When a surface O atom (bonded to H and 2 Al; donating an H bond to O; 2.5 Å below the adsorbate-free surface's top heavy atom) beside the adsorbed product of the step O-H* + HfCl4 → O-HfCl3* + HCl on OH-terminated amorphous Al2O3 (7.2 OH nm⁻²) (surface coverage 0.90 nm⁻²) is calculated with PBEsol ΔSCF on r2SCAN+rVV10 geometries (remark: its lab check passed, but had no case like this; one small patch, and a learned potential made the glass; the surface is metastable, as it has a lower form; the product may have lower forms), the core-level O 1s binding energy (from the vacuum level of the adsorbate-free surface, calibrated to one measured line) is 537.83 eV and the core-level O 1s binding-energy shift (relative to the substrate's own line) is 1.79 eV.
When a surface O atom (bonded to 4 Mg, and to Hf of the adsorbate; 0.5 Å above the adsorbate-free surface's top heavy atom) beside intact adsorbed HfCl4 on pristine MgO(100) (surface coverage 0.71 nm⁻²) is calculated with PBEsol ΔSCF on r2SCAN+rVV10 geometries (remark: its lab check passed, but had no case like this; a bond of the surface opens), the core-level O 1s binding energy (from the vacuum level of the adsorbate-free surface, calibrated to one measured line) is 535.79 eV and the core-level O 1s binding-energy shift (relative to the substrate's own line) is 1.75 eV.
When an O atom (bonded to C, and to Mo of the surface) of intact adsorbed tricarbonyl(1,3-cyclohexadiene)ruthenium on bare Mo(110) (coverage 0.89 per nm²) is calculated with r2SCAN ΔSCF on r2SCAN+rVV10 geometries (remark: its lab check passed, but had no case like this), the core-level O 1s binding energy (from the Fermi level, calibrated to one measured line) is 530.70 eV.
When an O atom (in a molecule with no bond to the surface; bonded to C; accepting 2 H bonds from O) of intact adsorbed acetone on α-cristobalite SiO2(101) with 4.9 single silanols per nm² (coverage 0.61 per nm²) is calculated with HSE06 ΔSCF on r2SCAN+rVV10 geometries (remark: its lab check passed, but had no case like this), the core-level O 1s binding energy (from the vacuum level of the adsorbate-free surface, calibrated to one measured line) is 538.40 eV and the core-level O 1s binding-energy shift (relative to the substrate's own line) is 0.45 eV.
When a surface O atom (bonded to H and Hf, and to Si of the adsorbate; 0.1 Å above the adsorbate-free surface's top heavy atom) beside reacted SiCl2 (split into ClSi (on Hf and O) and Cl (on Hf)) on hydroxylated monoclinic HfO2(-111), with 2.3 terminal OH and 2.3 bridging OH per nm² (coverage 0.76 per nm²) is calculated with HSE06 ΔSCF on r2SCAN+rVV10 geometries (remark: its lab check passed, but had no case like this; other products may be lower), the core-level O 1s binding energy (from the vacuum level of the adsorbate-free surface, calibrated to one measured line) is 538.06 eV and the core-level O 1s binding-energy shift (relative to the substrate's own line) is 2.87 eV.
We ran PBEsol ΔSCF on r2SCAN+rVV10 geometries on a surface O atom (bonded to Ga and In; level with the surface's top heavy atom; one of 2 alike) of InGaZnO4 (amorphous, bare surface) (remark: its lab check passed, but had no case like this; one small patch, and a learned potential made the glass) and found that its core-level O 1s binding energy (from the vacuum level, calibrated to one measured line) is 535.37 eV and its core-level O 1s binding-energy shift (relative to the substrate's own line) is -0.71 eV.
When an O atom (in CO; bonded to C; one of 2 alike) of the adsorbed product of the step W(CO)5* → W(CO)4* + CO* (earlier: W(CO)6 dissociates at its bond to CO) on bare Ru(0001) surface (surface coverage 0.99 nm⁻²) is calculated with r2SCAN ΔSCF on r2SCAN+rVV10 geometries (remark: its lab check passed, but had no case like this; the product may have lower forms), the core-level O 1s binding energy (from the Fermi level, calibrated to one measured line) is 531.69 eV.
We ran PBEsol ΔSCF on r2SCAN+rVV10 geometries on a surface O atom (bonded to 3 Zr; 1.8 Å below the surface's top heavy atom; one of 3 alike) of hydroxylated m-ZrO2(-111) at a bridging OH coverage of 4.5 nm⁻² (remark: its lab check passed, but had no case like this) and found that its core-level O 1s binding energy (from the vacuum level, calibrated to one measured line) is 534.52 eV and its core-level O 1s binding-energy shift (relative to the substrate's own line) is -0.31 eV.